Calculated properties

SeSiTi (P4/nmm) was studied in r2SCAN+rVV10, where its area-averaged γ of the equilibrium crystal shape (ECS) equals 0.74 J/m^2, its Wulff area fraction of the main facet family equals 63 %, its flatness of the equilibrium crystal shape equals 3.97, its elongation ratio of the Wulff shape equals 1, its sphericity of the equilibrium crystal shape equals 0.69 and its formation energy at a particle size of 5 nm equals -0.841 eV atom⁻¹.
Within r2SCAN, B$_3$Hf$_2$Tl (P$\bar{6}$m2) is found to have an area-averaged γ of the equilibrium crystal shape (ECS) of 0.89 J/m^2, a Wulff area fraction of the main facet family of 73 %, a flatness of the equilibrium crystal shape of 5.07, an elongation ratio of the Wulff shape of 1, a sphericity of the equilibrium crystal shape of 0.61 and a formation energy at a particle size of 5 nm of -0.618 eV atom⁻¹.
Within r2SCAN+rVV10, KRh$_{14}$Te$_2$ (P4/mmm) is found to have an area-averaged γ of the equilibrium crystal shape (ECS) of 0.91 J/m^2, a Wulff area fraction of the main facet family of 68 %, a flatness of the equilibrium crystal shape of 4.26, an elongation ratio of the Wulff shape of 1, a sphericity of the equilibrium crystal shape of 0.66 and a formation energy at a particle size of 5 nm of 0.049 eV atom⁻¹.
S$_2$Tl (I4/mcm) was studied in r2SCAN+rVV10, where its area-averaged γ of the equilibrium crystal shape (ECS) equals 0.35 J/m^2, its flatness of the equilibrium crystal shape equals 1.15, its elongation ratio of the Wulff shape equals 1, its sphericity of the equilibrium crystal shape equals 0.95 and its formation energy at a particle size of 5 nm equals -0.138 eV atom⁻¹.
titanium monoboride (TiB) (Immm) was studied in r2SCAN, where its area-averaged γ of the equilibrium crystal shape (ECS) equals 2.67 J/m^2, its Wulff area fraction of the main facet family equals 31 %, its flatness of the equilibrium crystal shape equals 1.22, its elongation ratio of the Wulff shape equals 1.02, its sphericity of the equilibrium crystal shape equals 0.91 and its formation energy at a particle size of 5 nm equals -0.561 eV atom⁻¹.
Within r2SCAN+rVV10, In$_2$NaRbTe$_4$ (P4/mcc) is found to have an area-averaged γ of the equilibrium crystal shape (ECS) of 0.33 J/m^2, a Wulff area fraction of the main facet family of 37 %, a flatness of the equilibrium crystal shape of 1, an elongation ratio of the Wulff shape of 1.95, a sphericity of the equilibrium crystal shape of 0.90 and a formation energy at a particle size of 5 nm of -0.717 eV atom⁻¹.
Within r2SCAN+rVV10, CsGaTe$_2$ (C2/c) is found to have an area-averaged γ of the equilibrium crystal shape (ECS) of 0.21 J/m^2, a Wulff area fraction of the main facet family of 37 %, a flatness of the equilibrium crystal shape of 1.04, an elongation ratio of the Wulff shape of 2.23, a sphericity of the equilibrium crystal shape of 0.85 and a formation energy at a particle size of 5 nm of -0.791 eV atom⁻¹.
FNdTe (P4/nmm) (face: (0 0 1)) was studied in r2SCAN+rVV10, where its area-averaged γ of the equilibrium crystal shape (ECS) equals 0.58 J/m^2, its Wulff area fraction of the main facet family equals 41 %, its flatness of the equilibrium crystal shape equals 1.88, its elongation ratio of the Wulff shape equals 1, its sphericity of the equilibrium crystal shape equals 0.84 and its formation energy at a particle size of 5 nm equals -2.825 eV atom⁻¹.
Within r2SCAN+rVV10, GeLa$_4$S$_3$ (I4/mmm) is found to have an area-averaged γ of the equilibrium crystal shape (ECS) of 0.83 J/m^2, a flatness of the equilibrium crystal shape of 1, an elongation ratio of the Wulff shape of 1.04 and a formation energy at a particle size of 5 nm of -1.939 eV atom⁻¹.
Within r2SCAN, H$_5$Li$_4$Rh (I4/m) (face: (0 0 1)) is found to have an area-averaged γ of the equilibrium crystal shape (ECS) of 0.49 J/m^2, a Wulff area fraction of the main facet family of 61 %, a flatness of the equilibrium crystal shape of 1.35, an elongation ratio of the Wulff shape of 1, a sphericity of the equilibrium crystal shape of 0.91 and a formation energy at a particle size of 5 nm of -0.420 eV atom⁻¹.
Ca$_3$GaN$_3$ (P6$_3$/m) was studied in r2SCAN, where its area-averaged γ of the equilibrium crystal shape (ECS) equals 0.96 J/m^2, its Wulff area fraction of the main facet family equals 39 %, its flatness of the equilibrium crystal shape equals 1.52, its elongation ratio of the Wulff shape equals 1, its sphericity of the equilibrium crystal shape equals 0.88 and its formation energy at a particle size of 5 nm equals -0.833 eV atom⁻¹.
Within r2SCAN+D4, Br$_4$Mo$_3$S$_7$ (R$\bar{3}$m) is found to have an area-averaged γ of the equilibrium crystal shape (ECS) of 0.15 J/m^2, a Wulff area fraction of the main facet family of 40 %, a flatness of the equilibrium crystal shape of 2.63, an elongation ratio of the Wulff shape of 1 and a formation energy at a particle size of 5 nm of -0.651 eV atom⁻¹.
In$_2$O$_8$Pb$_2$Sr (P2$_1$/m) was studied in r2SCAN, where its area-averaged γ of the equilibrium crystal shape (ECS) equals 0.87 J/m^2, its Wulff area fraction of the main facet family equals 27 %, its flatness of the equilibrium crystal shape equals 1.44, its elongation ratio of the Wulff shape equals 1.12, its sphericity of the equilibrium crystal shape equals 0.90 and its formation energy at a particle size of 5 nm equals -1.504 eV atom⁻¹.
Within r2SCAN+rVV10, Cl$_3$Cu$_2$I$_2$Li$_2$NaSi$_4$Sr$_8$ (R$\bar{3}$m) is found to have an area-averaged γ of the equilibrium crystal shape (ECS) of 0.62 J/m^2, a Wulff area fraction of the main facet family of 39 %, a flatness of the equilibrium crystal shape of 1.57, an elongation ratio of the Wulff shape of 1, a sphericity of the equilibrium crystal shape of 0.90 and a formation energy at a particle size of 5 nm of -1.018 eV atom⁻¹.
Ba$_3$O$_7$Si$_2$ (P6$_3$/mmc) was studied in r2SCAN, where its area-averaged γ of the equilibrium crystal shape (ECS) equals 0.73 J/m^2, its Wulff area fraction of the main facet family equals 41 %, its flatness of the equilibrium crystal shape equals 1, its elongation ratio of the Wulff shape equals 1.25, its sphericity of the equilibrium crystal shape equals 0.95 and its formation energy at a particle size of 5 nm equals -3.101 eV atom⁻¹.
Al (I-43m) was studied in r2SCAN, where its area-averaged γ of the equilibrium crystal shape (ECS) equals 0.92 J/m^2, its flatness of the equilibrium crystal shape equals 1, its elongation ratio of the Wulff shape equals 1, its sphericity of the equilibrium crystal shape equals 0.98 and its formation energy at a particle size of 5 nm equals 0.189 eV atom⁻¹. Experiment gives Al (fcc, Fm-3m) a mean surface energy of 1.169 J/m² (polycrystal, ultrasonic measurement).